With RPBE//rev-vdW-DF2, we obtain for I* on chd-precovered Ru(0001) (1.9 chd nm⁻²) (1.59 nm² cell, chd: 1,3-cyclohexadiene) (remark: the same calculation in rev-vdW-DF2 missed its lab check on clean surfaces; the clean surface's cell may differ in width) an adsorption energy difference from the bare surface (positive if weaker) of 0.25 eV.
Calculations on HCOO adsorbed on Mo(321) with a precoverage of 3.0 (CH3)3CN nm⁻² (1.67 nm² cell) with r²SCAN+rVV10//rev-vdW-DF2 (remark: the same calculation in rev-vdW-DF2 missed its lab check on clean surfaces; the layer rearranges into a higher form than its reference, and a lower one may exist; the layer has a lower arrangement that the search missed; the search may have missed a lower arrangement of the layer; the clean surface's cell may differ in width) yield an adsorption energy difference from the bare surface (positive if weaker) of 0.17 eV.
Calculations on HCOO on Rh(111) + 2.5 Me-amd/nm² precoverage (1.57 nm² cell, Me-amd: N,N'-dimethylacetamidinate) with RPBE//rev-vdW-DF2 (remark: the same calculation in rev-vdW-DF2 missed its lab check on clean surfaces; the clean surface's cell may differ in width) yield an adsorption energy difference from the bare surface (positive if weaker) of 0.23 eV.